Calculated properties

1. diamond cubic Si, Sn–Au complex (SnSi–AuSi), lowest-energy configuration for each charge state: DFT-r2SCAN (remark: the spin is unsure) lowest principal value of the elastic dipole tensor for q = -1, EF = E_VBM (positive = expansive) -2.9 eV, intermediate principal value of the force dipole tensor (elastic dipole, positive for dilation of the crystal) in the -1 charge state, EF at the valence band top 13.4 eV, P1 in the -1 charge state for EF = Ev (elastic dipole principal values ordered P1 ≥ P2 ≥ P3, positive for dilatation of the crystal) 14.1 eV
2. monoclinic HfO2 (P21/c), Ca on Hf's site next to Nb on Hf's site, in its lowest form at each charge: DD-r²SCAN (remark: the supercell may bias an open shell's anisotropy; not checked against measurements) lowest principal value of the elastic dipole tensor for q = -2, EF = E_VBM (positive = expansive) 5.4 eV, intermediate principal value of the force dipole tensor (elastic dipole, positive for dilation of the crystal) in the -2 charge state, EF at the valence band top 7.5 eV, P1 in the -2 charge state for EF = Ev (elastic dipole principal values ordered P1 ≥ P2 ≥ P3, positive for dilatation of the crystal) 16.6 eV
3. α-Al2O3 (R-3c), Ca on Al's site next to La on Al's site, in its lowest form at each charge: DD-r²SCAN (remark: the supercell may bias an open shell's anisotropy; not checked against measurements) lowest principal elastic dipole moment at charge 0 (positive sign: defect expands the lattice) 32.7 eV, intermediate principal elastic dipole component, charge 0 (sign convention: positive = expansive) 53.6 eV, largest principal value of the elastic dipole tensor in charge state 0 (positive for lattice expansion) 62.3 eV
4. 3C-SiC, Pt atom occupying a Si lattice site (PtSi), lowest-energy configuration for each charge state: DD-r²SCAN (remark: the spin is unsure; not checked against measurements) lowest principal elastic dipole moment at charge 0 (positive sign: defect expands the lattice) 5.2 eV, intermediate principal elastic dipole component, charge 0 (sign convention: positive = expansive) 12.1 eV, largest principal value of the elastic dipole tensor in charge state 0 (positive for lattice expansion) 12.1 eV
5. cubic Sc2O3 (Ia-3), interstitial C, in the lowest form on its migration path: DFT-PBEsol (remark: a rival form or path lies close; not checked against measurements) lowest principal value of the elastic dipole tensor for q = -2, EF = E_VBM (positive = expansive) 7.3 eV, intermediate principal value of the force dipole tensor (elastic dipole, positive for dilation of the crystal) in the -2 charge state, EF at the valence band top 9.1 eV, P1 in the -2 charge state for EF = Ev (elastic dipole principal values ordered P1 ≥ P2 ≥ P3, positive for dilatation of the crystal) 20.9 eV
6. HfZrO4 (Pc), Y on Zr's site next to interstitial H, an ordered alloy, in its lowest form at each charge: DFT-HSE06 (remark: not checked against measurements) lowest principal elastic dipole moment at charge 0 (positive sign: defect expands the lattice) 6.5 eV, intermediate principal elastic dipole component, charge 0 (sign convention: positive = expansive) 11.3 eV, largest principal value of the elastic dipole tensor in charge state 0 (positive for lattice expansion) 12.9 eV